EuMn2Sb2 [P-3m1] by r2SCAN+rVV10 => imaginary part of the interband dielectric function at 0.5 eV 7.4, imaginary part of the interband dielectric function at 0.75 eV 5.9, imaginary part of the interband dielectric function at 1 eV 3.9, imaginary part of the interband dielectric function at 1.25 eV 4.2, imaginary part of the interband dielectric function at 1.5 eV 5.0, imaginary part of the interband dielectric function at 2 eV 9.3
ordered IrGa0.5Al0.5 [Fm-3m, no. 225] by DFT-r2SCAN => DOS at the Fermi level (SOC included) 0.23 per eV per atom
Tl3MoBr2Cl6 [P-1, no. 2] by r2SCAN+U+rVV10 => nearest-neighbour Mo–Cl distance 2.44 Å, nearest-neighbour Tl–Br distance 2.55 Å, nearest-neighbour Tl–Cl distance 2.81 Å
RbK(NH2)2 [Pm, no. 6] by r2SCAN+rVV10 => magnitude of e²qQ/h at the K site 0.308 MHz, maximum potassium nuclear quadrupole resonance (NQR) frequency 0.157 MHz
C4H8B8N2 [C2/c, no. 15] by DFT-r2SCAN => bandgap (r2SCAN, SOC not included) 4.77 eV
Ba2MgAg4Ga3 [P-4m2] by DFT-r2SCAN => magnitude of e²qQ/h at the Mg site 4.33 MHz, maximum magnesium nuclear quadrupole resonance (NQR) frequency 1.30 MHz
Mg4ZnIn3 [P4/mmm, no. 123] by DFT-r2SCAN => unscreened plasma frequency 8.80 eV, v_F,rms 13.5 ×10⁵ m/s, resistivity–mean free path product (ρλ) 8.93 ×10⁻¹⁶ Ω m², ω_p,min 8.18 eV, maximum Drude plasma frequency 9.10 eV, electrical resistivity times electron mean free path (ρ·λ) for transport along the best axis 8.54 ×10⁻¹⁶ Ω m²
Mg4Ga2Al [P-1] by DFT-r2SCAN => EFG V_zz (Al) 1.47 ×10²¹ V/m², EFG asymmetry parameter η at the Al site 0.30, magnitude of e²qQ/h at the Al site 5.21 MHz, maximum aluminum nuclear quadrupole resonance (NQR) frequency 1.54 MHz
K2Cd2(SO4)3 [P2_12_12_1, no. 19] by DFT-r2SCAN => per-atom electron population of the occupied O(2p) states 5.0, centroid of the occupied O 2p PDOS (E_VBM = 0) -2.68 eV
C22H40N6NiO2 [P-1, no. 2] by r2SCAN+rVV10 shifted to the HSE06 gap => refractive index at 589 nm for light polarized at 34° to b 1.61, refractive index at 589 nm at 48° to the c axis 1.62, refractive index at 589 nm for light polarized at 13° to a 1.70
LaNi3CuZn [P2/m, no. 10] by DFT-r2SCAN => worst-axis ρ_0λ 29.8 ×10⁻¹⁶ Ω m²
LaYPdPt [Amm2, no. 38] by DFT-r2SCAN => EFG V_zz (Pd) 7.77 ×10²¹ V/m², EFG asymmetry parameter η at the Pd site 0.40, magnitude of e²qQ/h at the Pd site 124 MHz, maximum palladium nuclear quadrupole resonance (NQR) frequency 36.1 MHz
NaSrBiCl6 [P-31c] by r2SCAN+rVV10 => energy separation between the two highest valence bands 0.00 eV
KLi2BN2 [I4/mmm, no. 139] by DFT-r2SCAN => cell volume per atom 11.7 Å³ per atom
CaHfAsP [R3m] by DFT-r2SCAN => lightness in the CIE L*a*b* color space 73, CIE 1976 a* coordinate -5, colour coordinate b* 19, C* 20
Y2Ir4CuP3 [P-4m2, no. 115] by DFT-r2SCAN => imaginary part of the interband dielectric function at 0.5 eV 14, imaginary part of the interband dielectric function at 0.75 eV 21, imaginary part of the interband dielectric function at 1 eV 23, imaginary part of the interband dielectric function at 1.25 eV 27, imaginary part of the interband dielectric function at 1.5 eV 23, imaginary part of the interband dielectric function at 2 eV 19